Task: estimate the ωB97X-D3(BJ) result for gaseous Al((CH3)3CNH)F2.
Answer: total dipole moment 2.92 D

Q: What does ωB97X-D3(BJ) give for gaseous IrH(Me-amd)(SiHCl2)(CO) (Me-amd: N,N'-dimethylacetamidinate)?
A: The total dipole moment is 4.34 D.

Q: What does rev-vdW-DF2 give for gaseous Ti(C5H4tBu)2Cl2 (from the crystal with space group P212121, 4 formula units per primitive cell)?
A: The permanent dipole moment is 4.60 D, the lowest harmonic frequency is 36 cm⁻¹, the mean bond length ⟨d(Ti–Cl)⟩ is 2.330 Å and the mean bond length ⟨d(Ti–C)⟩ is 2.421 Å.

Q: What does ωB97M-V without VV10//ωB97X-D3(BJ) give for gaseous NbCl5(py) (name: pentachloro(pyridine)niobium)?
A: The permanent dipole moment is 6.33 D.

Task: estimate the ωB97X-D3(BJ) result for gaseous W(SiH2ClNC(CH3)3)((CH3)3CN)(N(CH3)2)2Cl.
Answer: total dipole moment 3.98 D

Q: What does rev-vdW-DF2 give for gaseous ZnC19H37N3, the monomer of Zn2(C17H32N3)2(Et)2 (C17H32N3 has SMILES CCN(CC)C(=NC1CCCCC1)[N-]C1CCCCC1) (from the crystal with space group P-1)?
A: The permanent dipole moment is 3.46 D and the lowest harmonic frequency is 11 cm⁻¹.

Q: What does ωB97X-D3(BJ) give for gaseous In(SiHClCH3)(CH3)2?
A: The total dipole moment is 2.33 D.

Q: What does ωB97X-D3(BJ) give for gaseous Mo(Si(OSiH3)3)(MeCp)(CH3)(CO)(NO)?
A: The total dipole moment is 3.55 D.

Q: What does ωB97X-D3(BJ) give for gaseous Ru(OOH)F4?
A: The total dipole moment is 2.04 D.

Task: estimate the ωB97X-D3(BJ) result for gaseous WH((CH3)3CNH)((CH3)3CN)(N(CH3)2)2.
Answer: total dipole moment 1.18 D

Q: What does ωB97X-D3(BJ) give for gaseous WH2(O)Cl2?
A: The total dipole moment is 0.75 D.

Q: What does ωB97X-D3(BJ) give for gaseous RhH(acac)(SH)(CO) (acac: acetylacetonate)?
A: The total dipole moment is 4.75 D.